Calculated properties

With ωB97M-V//PBE0-D3(BJ), we obtain for gaseous Co(dmae)3 (dmae: 2-dimethylaminoethoxo) (remark: a ground state's spin is unsure) a ground-state spin multiplicity of 3.

Calculations on non-polar orthorhombic (Pbcn) HfO2 with Pb on 9.38% of the cation sites and compensating vacancies on 4.69% of the O sites (stress-free, one quasi-random Hf29Pb3O61 cell) with DFT-PBEsol (remark: not checked against measurements) yield a shortest edge of the pseudocubic cell of 4.969 Å, a middle edge of the pseudocubic cell of 5.199 Å and a longest edge of the pseudocubic cell of 5.628 Å.

With HSE06 + transition-state theory with a kT/h prefactor, we obtain for an O vacancy near the interface of amorphous SiO2 on amorphous InGaZnO4 (1.3 Å into the amorphous InGaZnO4 from interface 1, total charge 0, reaction: the O vacancy + H2 → 2 H on its cations) (remark: one path at one site in one model; not checked against measurements) a log10 of the zero-point-corrected forward rate per second (at 125 °C) of 4.5, a log10 of the zero-point-corrected forward rate per second (at 400 °C) of 8.2, a log10 of the zero-point-corrected reverse rate per second (at 125 °C) of 1.7 and a log10 of the zero-point-corrected reverse rate per second (at 400 °C) of 6.5.

Calculations on zinc blende AlN with Ca on 12.5% of the cation sites and Ti on 12.5% of the cation sites (stress-free, one quasi-random Al36Ca6Ti6N48 cell) with DFT-PBEsol (remark: not checked against measurements) yield a lattice constant a of 4.502 Å.